Q: What does rev-vdW-DF2 give for an Au dopant on a Zn site (Au_Zn) in kesterite Cu₂GeTe₄Zn (1-in-5 replacement) (remark: doubtful)?
A: The energy of substitution is 1.04 eV.

Task: estimate the PBEsol+D3 result for the (110) β-CSi surface (slab thickness 12.3 Å, H-passivated).
Answer: computed band-gap energy 1.73 eV
In experiments on bulk CSi (3C, F-43m), the band gap is 2.2 eV (298 K).

Task: estimate the r²SCAN result for C (space group Fd3̄m, no. 227).
Answer: lattice constant a 3.560 Å, density ρ 3.536 g/cm^3, mean NN distance 1.542 Å and shortest distance between non-H atoms 1.542 Å
Experiment gives it a = 3.57 Å (diamond, natural diamond) and a density of 3.5 g/cm³ (diamond, 300 K).

Task: estimate the r2SCAN+rVV10 result for a Bi dopant on a Te site (Bi_Te) (site 3 of 4) in ordered W₀.₅Mo₀.₅Te₂ (space group P2₁/m, no. 11) (1-in-16 replacement).
Answer: density of states N(E) averaged over approximately EF ± 0.4 eV 0.326 states/eV per atom

Q: What does LDA give for a P dopant on a Se site (P_Se) (site 2 of 2) in PdPtSe₄ (space group P2₁/c, no. 14) (1-in-16 replacement) (remark: doubtful: it includes the strain energy of another functional's geometry)?
A: The energy of substitution is -0.54 eV.

Task: estimate the PET-OMAD-S+D3(BJ) (machine-learned potential) result for a S dopant on a P site (S_P) (next to 1 P) in CuPt-type In₀.₅Ga₀.₅P (1-in-14 replacement).
Answer: energy of substitution -0.51 eV

Q: What does LDA give for an Al dopant on a Ge site (Al_Ge) in Ge₂N₄Si (space group I4̄2d, no. 122) (1-in-8 replacement)?
A: The total spin magnetic moment of the cell is 1 Bohr magnetons and the highest spin magnetic moment among all atomic sites is 0.033 Bohr magnetons.

Task: estimate the GFN1-xTB (tight binding) result for As₄Ga₆NP (space group Cm, no. 8).
Answer: isotropic shear modulus μ (Hill approximation) 33.01 GPa, Hill-averaged Young's modulus 84.25 GPa and largest normal-mode wavenumber at the simulation cell's Brillouin-zone center 375.4 cm^-1

Task: estimate the PET-OMat-S (machine-learned potential) result for ordered Si₁.₅Sn₀.₅C (space group P1, no. 1).
Answer: bulk modulus 121 GPa

Q: What does WC give for TaV2MoO6 (space group R3) (remark: doubtful: it includes the strain energy of another functional's geometry)?
A: The E_mix (ref. V₃MoO₆ and Ta₃MoO₆, both R3) is -48.03 meV/atom.

Q: What does AM05 give for B₄ThTi (space group Cmmm, no. 65)?
A: The density of states N(E) averaged over approximately EF ± 0.4 eV is 0.339 states/eV per atom.

Task: estimate the PBE result for wurtzite SZn (space group P6₃mc, no. 186).
Answer: lattice constant a 3.846 Å and lattice constant c 6.307 Å
In experiments on SZn (P63mc), a = 3.81, c = 6.23 Å (wurtzite).